compound  system  functional  remark  oxygen K-edge photoabsorption cross section at peak 1 of 2 [Mb]  peak absorption cross section at the oxygen K edge (2nd peak out of 2) [Mb]
amorphous InGaZnO4 (cooled at 270 K/ps)  O atom (of a hydroxyl; neighbours Zn at 2.00 Å (which has 4 O), In at 2.16 Å (5 O), In at 2.60 Å (6 O); H at 0.977 Å; 0.98 Å from the defect) at interstitial H (charge +1; as a hydroxyl; nearest metals Zn at 2.3 Å, In at 2.5 Å, Zn at 2.8 Å, In at 2.9 Å and Zn at 3.1 Å), 1 eV broadening, energy scale calibrated to ZnO's measured peak  LAK with a full core hole on r2SCAN geometries  not checked against measurements; a learned potential made the glass  1.47  0.87